Calculated properties

| Crystal | Symmetry | System | Functional | Remark | Result |
|---|---|---|---|---|---|
| monoclinic La₄RhPtTe₂ | No. 10 | neutral antisite rhodium on the tellurium sublattice (site 1 of 2), relative to the pure elements, supercell of 32 atoms | optPBE-vdW | doubtful: it includes the strain energy of another functional's geometry | ΔEf 2.54 eV |
| BaSrRhGe | R3m | (11-20) surface, 6.5 Å film | mBEEF | - | density of states N(E) averaged over approximately EF ± 0.2 eV 0.787 states/eV per atom |
| orthorhombic Y₂Ni₃ | No. 64 | (1 1 0) surface plane, 8.8 Å thick film | r²SCAN+rVV10 | - | WF 3.44 eV |
| rhombohedral perovskite lanthanum gallium oxide | - | neutral gallium vacancy, relative to the pure elements, supercell of 30 atoms | PBEsol | - | ΔEf 8.86 eV |
| monoclinic LiTlHgTe₂ | No. 12 | - | HSE06 | - | a-axis lattice constant 14.76 Å; lattice parameter b 4.687 Å; cell length c 11.49 Å; density 6.916 g/cm^3; mean nearest-neighbor separation 2.937 Å; β (conventional cell) 126.3 degrees |
| Pd2AgTe4 | Fd-3m | - | PBEsol | - | density of states N(E) averaged over approximately EF ± 0.4 eV 0.573 states/eV per atom |
| RhInBi | F-43m | (110) surface, 6.8 Å film | SG4 | doubtful: it includes the strain energy of another functional's geometry | surface energy σ 0.88 J m-2 |
| Zn3S2Se | Cmc21 | In substituting for Zn (site 3 of 3), 16.7% In | PBEsol | doubtful | total spin magnetic moment of the cell 0.306 μ_B; largest atomic spin magnetic moment 0.067 μ_B |